Simulation summary

compound, space group, case, method, remark, result
C, Fd-3m, "substitutional indium dopant (In_{C}), defect charge +1, total spin 1, approximate point group C3v", PBEsol on HSE06 geometries, -, total spin-up minus spin-down population of the C atoms 1.86 electrons; total spin-up minus spin-down population of the In atoms 0.14 electrons
4H-SiC, -, "sulfur on the silicon site (S_{Si}), 4H, Si(k) site, q = -1, S = 1/2, approx. Cs symmetry", DD-PBE0 on HSE06 geometries, -, total spin-up minus spin-down population of the C atoms 0.65 electrons; total spin-up minus spin-down population of the S atoms 0.14 electrons; total spin-up minus spin-down population of the Si atoms 0.21 electrons
sinoite (Si2N2O), -, "oxygen–carbon defect pair (O_{N}–C_{N}), spin-1/2 center with charge +1 and roughly C1 symmetry", PBEsol on HSE06 geometries, -, total spin-up minus spin-down population of the C atoms 0.73 electrons; total spin-up minus spin-down population of the N atoms 0.13 electrons; total spin-up minus spin-down population of the O atoms 0.08 electrons; total spin-up minus spin-down population of the Si atoms 0.06 electrons
Ge, -, "sulfur–carbon defect pair (S_{Ge}–C_{Ge}), expt. lattice, charge state +1, total spin 1/2, point group ≈ C3v", HSE06 hybrid DFT, -, total spin-up minus spin-down population of the C atoms 0.68 electrons; total spin-up minus spin-down population of the Ge atoms 0.30 electrons; total spin-up minus spin-down population of the S atoms 0.02 electrons
β-Ga2O3, C2/m, "magnesium–carbon defect pair (Mg_{Ga}–C_{O}), defect charge +2, electron spin 1/2, O site with 3 O–Ga bonds averaging 1.91 Å and Ga site with 6 Ga–O bonds averaging 2.00 Å, symmetry approx. C1", PBEsol on HSE06 geometries, -, total spin-up minus spin-down population of the C atoms 0.58 electrons; total spin-up minus spin-down population of the Ga atoms 0.11 electrons; total spin-up minus spin-down population of the Mg atoms 0.01 electrons; total spin-up minus spin-down population of the O atoms 0.29 electrons
m-ZrO2, -, "fluorine–carbon defect pair (F_{O}–C_{O}), charge state 0, total spin 1/2, O sites with CN = 4 (avg. O–Zr 2.21 Å) and CN = 3 (avg. 2.09 Å), point group ≈ C1", HSE06 hybrid DFT, this charge is never the stable one, total spin-up minus spin-down population of the C atoms 0.68 electrons; total spin-up minus spin-down population of the F atoms 0.00 electrons; total spin-up minus spin-down population of the O atoms 0.17 electrons; total spin-up minus spin-down population of the Zr atoms 0.14 electrons
β-Si3N4, -, "titanium–carbon defect pair (Ti_{Si}–C_{Si}), spin-1/2 center with charge -3 and roughly C1 symmetry", r2SCAN on HSE06 geometries, -, total spin-up minus spin-down population of the C atoms 0.00 electrons; total spin-up minus spin-down population of the N atoms 0.07 electrons; total spin-up minus spin-down population of the Si atoms 0.04 electrons; total spin-up minus spin-down population of the Ti atoms 0.89 electrons